Simulation summary

Na6AsBi(11-20) in No. 187 (13.1 Å film) was studied in PET-MAD-S 1.6 (machine-learned potential), where its surface energy equals 0.4 J/m².
The (010) surface of BaS2 in C2/c (4.7 Å film) was studied in SCAN (remark: doubtful: it includes the strain energy of another functional's geometry), where its surface energy equals 0.5 J/m².
The (11-20) surface of Hf4BiAsP2 in P-6m2 (7.5 Å film) was studied in DFT-PBEsol, where its surface energy equals 1.8 J/m².
The (11-20) surface of LaRh2CoGa4 in R-3m (6.2 Å film) was studied in DFT-PBEsol, where its surface energy equals 1.5 J/m².
Cd3Zn3S4Se2(100) in No. 5 (6.0 Å film) was studied in PET-OMAD-S (machine-learned potential), where its surface energy equals 0.4 J/m².
The (010) surface of Y5HfN6 in C2/m (10.1 Å film) was studied in DFT-HSE06 (remark: doubtful: it includes the strain energy of another functional's geometry), where its surface energy equals 2.1 J/m².
Within r2SCAN+SOC, Pt4Pd4Bi(110) in No. 139 (12.0 Å film) (remark: doubtful: it includes the strain energy of another functional's geometry) is found to have a surface energy of 2.0 J/m².
Within DFT-r2SCAN, CaAuInGa(010) in No. 36 (15.8 Å film) is found to have a surface energy of 0.7 J/m².